First-principles data

| compound | space group | functional | result |
|---|---|---|---|
| Mg3Ag12In | P4/mmm | r2SCAN meta-GGA | interband part of Im ε(ω) at a photon energy of 0.5 eV 67; interband part of Im ε(ω) at a photon energy of 0.75 eV 18; interband part of Im ε(ω) at a photon energy of 1 eV 7.0; interband part of Im ε(ω) at a photon energy of 1.25 eV 3.5; interband part of Im ε(ω) at a photon energy of 1.5 eV 2.2; interband part of Im ε(ω) at a photon energy of 2 eV 2.4 |
| Hf₄ZnGa₁₁ | P4mm | r2SCAN meta-GGA | interband part of Im ε(ω) at a photon energy of 3 eV 24; interband part of Im ε(ω) at a photon energy of 5 eV 11 |
| Ba₂LaYS₄ | P2/m | r2SCAN+rVV10 | interband part of Im ε(ω) at a photon energy of 3 eV 0.35; interband part of Im ε(ω) at a photon energy of 5 eV 4.1 |
| Y₃Ag₃Zn₂ | P6̄2m | r2SCAN meta-GGA | interband part of Im ε(ω) at a photon energy of 3 eV 6.1; interband part of Im ε(ω) at a photon energy of 5 eV 5.9 |
| Sc₆MgAl | P4/mmm | r2SCAN meta-GGA | interband part of Im ε(ω) at a photon energy of 0.5 eV 64; interband part of Im ε(ω) at a photon energy of 0.75 eV 50; interband part of Im ε(ω) at a photon energy of 1 eV 34; interband part of Im ε(ω) at a photon energy of 1.25 eV 27; interband part of Im ε(ω) at a photon energy of 1.5 eV 22; interband part of Im ε(ω) at a photon energy of 2 eV 13 |
| ScAgAu₄ | C2/m | r2SCAN meta-GGA | interband part of Im ε(ω) at a photon energy of 0.5 eV 55; interband part of Im ε(ω) at a photon energy of 0.75 eV 41; interband part of Im ε(ω) at a photon energy of 1 eV 26; interband part of Im ε(ω) at a photon energy of 1.25 eV 27; interband part of Im ε(ω) at a photon energy of 1.5 eV 18; interband part of Im ε(ω) at a photon energy of 2 eV 12 |
| CaIn₂Bi₅ | I4/mmm | r2SCAN+rVV10 | interband part of Im ε(ω) at a photon energy of 3 eV 8.8; interband part of Im ε(ω) at a photon energy of 5 eV 4.1 |
| LaNi₉Si₄ | I4/mcm | r2SCAN meta-GGA | interband part of Im ε(ω) at a photon energy of 3 eV 9.7; interband part of Im ε(ω) at a photon energy of 5 eV 7.9 |